Computed values

## a-InGaZnO (In:Ga:Zn = 5:1:6), In atom (with a share of the trapped electrons; neighbours O at 2.16, 2.23 and 2.25 Å; nearest metal Zn at 2.83 Å; 2.78 Å from the defect) at interstitial H (charge -1; as a hydroxyl; nearest metals Zn at 2.4 Å, Ga at 2.5 Å, Zn at 2.6 Å, In at 2.8 Å and In at 3.0 Å)
DFT-r2SCAN results
remark: not checked against measurements; a learned potential made the glass; it may ionize in a larger cell; metals trap two of the electrons, and in HSE06 such forms are almost never as stable as charge +1; without the cell's charged background, about 0.2 eV higher per unit of positive charge; with the core hole its sign may differ
In 1s BE shift (initial state only) vs. mean In BE of the defect-free film: 0.21 eV
initial-state chemical shift of the In 1s XPS binding energy from the same atom's defect-free value: -0.38 eV

## NO adsorbate on the clean (111) surface of copper, not dissociated, surface concentration 1.14E14 cm-2
vdW-DF2 results
minimum N-Cu distance between adsorbate N and surface Cu: 2.04 Å

## amorphous Si₃N₄ surface with 4.3 NH₂ nm⁻² and 4.3 NH nm⁻², MoO2Cl2 adsorbed on a full inhibitor layer of dichlorodimethylsilane (bound by SiMe2Cl2 + H* → SiC2H6Cl* + HCl; 2.6 per nm²), 1.16 nm² supercell, gas pressure 10 Pa
transition-state theory on r2SCAN+rVV10 results
remark: not checked against measurements; one patch of a glass that a learned potential made; the slab has a lower form; with estimated vibrations
log10 of the equilibrium fractional coverage by the intact molecule at 400 °C, ignoring reactions: -8.6

## densified SiO₂ glass, reaction Si-O + HF → Si-F + H-O of one molecule with one Si-O bond, single typical site, bond length 1.63 Å, target Si coordination: 4 O, leaving O coordination: 2 Si, bond angle at O: 148°, molecule alongside but not yet reacted
r2SCAN+rVV10 results
remark: the glass is a bond-switching model
Bader charge on the attacked Si atom: 3.26 e
net Bader charge on the departing O: -1.62 e
Bader charge of the fluorine from the molecule: -0.80 e
Bader charge of the transferred hydrogen: 0.74 e